First-principles data

Crystal & System & Functional & Remark & Al 2p3/2 XPS peak position on a binding-energy scale zeroed at the adsorbate-free surface's vacuum level and calibrated with one measured line [eV] \\
\hline
F-terminated amorphous Al$_{2}$O$_{3}$ (7.2 F nm⁻²) & surface Al atom (bonded to 3 O and F; 1.7 Å below the adsorbate-free surface's top heavy atom) beside reacted InMe3 (split into C2H6In (on F) and CH3 (on Al)), surface concentration Γ = 0.90 nm⁻² & r²SCAN ΔSCF on r²SCAN+rVV10 geometries & its lab check passed, but had no case like this; one small patch, and a learned potential made the glass; the surface is metastable, as it has a lower form; its calibration, in a metal, may not carry over; other products may be lower & 80.54 \\